Simulation summary

Task: estimate the r2SCAN+rVV10 result for the reaction Bi (adatom) + As (top layer) → Bi (top layer) + As (adatom) (incorporation of an adatom) on clean AlAs(110) (1.36 nm² cell).
Answer: mean length of the Bi atom's bonds to the host (as an adatom) 3.08 Å and mean length of the Bi atom's bonds to the host (in the top layer) 2.96 Å